Simulation summary

When the recoil ejection of Si from the surface of α-cristobalite SiO$_{2}$(101) surface with 4.9 F atoms per nm² (silicon at a depth of 2.44 Å from the slab's highest atom, attached through 4 Si–O bonds, recoiling perpendicularly outward, 0 K, 1.63 nm² cell) is calculated with DFT (r2SCAN) (remark: not checked against measurements), the ΔE for removal of neutral Si to infinity (all atoms frozen) is 21.60 eV. We ran PBEsol on r2SCAN geometries on the recoil ejection of SiBr from the surface of (2×1)-reconstructed silicon (100) surface with one bromine atom bonded to each dimer atom (whole SiBr group kicked along the outward surface normal, 3 Si–Si bonds to the surface, group's Si atom 2.10 Å below the topmost atom, 1.18 nm² cell, 0 K) (remark: the same calculation in r2SCAN missed its lab check on differences between elements' cohesive energies) and found that its energy to remove a neutral SiBr fragment to infinity without any relaxation is 6.11 eV. When the recoil ejection of H2O from the surface of a-HfO$_{2}$, initially bare, after adding HBr at 5.0 nm⁻² (COM kick to H$_{2}$O along the outward normal, 1 O-Hf bond to slab, group's O at depth 3.60 Å from topmost atom, A$_{cell}$ = 1.19 nm², T = 0 K) is calculated with DFT (r2SCAN) (remark: not checked against measurements; a learned potential made the glass), the energy to remove a neutral H$_{2}$O fragment to infinity without any relaxation is 1.56 eV. When the recoil ejection of Cu from the surface of clean Cu(110) surface after addition of 8.4 Cl/nm² (Cu kicked along the outward surface normal, bonded to the surface by 7 Cu-Cu and 2 Cu-Cl bonds, 1.82 Å beneath the topmost atom, 0.72 nm² supercell, T = 0 K) is calculated with DFT (r2SCAN) (remark: this method missed its lab check on differences between elements' cohesive energies), the ΔE for removal of neutral Cu to infinity (all atoms frozen) is 4.49 eV. We ran RPBE on r2SCAN geometries on the recoil ejection of Al from the surface of rearranged amorphous Al$_{2}$O$_{3}$ with OH (aluminum at a depth of 3.04 Å from the slab's highest atom, attached through 4 Al–O bonds, recoiling perpendicularly outward, 0 K, 1.11 nm² cell) (remark: not checked against measurements; a learned potential made the glass) and found that its ΔE for removal of neutral Al to infinity (all atoms frozen) is 15.19 eV. When the recoil ejection of SiHF from the surface of Si$_{0.5}$Ge$_{0.5}$(100)-(2×1):H surface (initially one H per dimer atom) with HF added at a coverage of 3.3 nm⁻² (whole SiHF group kicked along the outward surface normal, 2 Si–Ge bonds to the surface, group's Si atom 3.13 Å below the topmost atom, 1.22 nm² cell, 0 K) is calculated with r2SCAN+rVV10 on r2SCAN geometries (remark: not checked against measurements), the energy to remove a neutral SiHF fragment to infinity without any relaxation is 4.37 eV. We ran RPBE on r2SCAN geometries on the recoil ejection of F from the surface of monolayer of MoS2, then modified (S replaced by F: 1.4 per nm²) (kick along the outward normal to the F atom, which has 3 F-Mo bonds to the surface and lies 0.27 Å below the highest atom, 1.40 nm² cell at 0 K) (remark: not checked against measurements) and found that its ΔE for removal of neutral F to infinity (all atoms frozen) is 4.05 eV.